First-principles data

amorphous Ga2O3, O atom (neighbours Ga at 1.85 Å (which has 4 O), Ga at 1.85 Å (5 O), Ga at 2.08 Å (6 O)), defect-free, quenched sample 1, 1 eV broadening, energy scale calibrated to ZnO's measured peak
functional: r2SCAN with half a core hole
remark: not checked against measurements; a learned potential made the glass
O K-edge XANES peak height (absolute cross section, peak 1 of 2): 1.52 Mb
O K-edge XAS peak cross-section (peak 2 of 2): 0.88 Mb

reaction CH<sub>2</sub>CHCCH<sub>2</sub>O* + O* → CHCHCCH<sub>2</sub>O* + OH* on the Ru(10-11) surface
functional: harmonic transition-state theory on RPBE//rev-vdW-DF2
log10 of the forward rate constant in site⁻¹ s⁻¹ at 200 °C and unit coverages: 0.5
log10 of the forward rate constant in site⁻¹ s⁻¹ at 300 °C and unit coverages: 2.8
log10 of the forward rate constant in site⁻¹ s⁻¹ at 400 °C and unit coverages: 4.3
base-10 logarithm of the per-site reverse rate constant in s⁻¹ at 300 °C and unit coverages: 5.8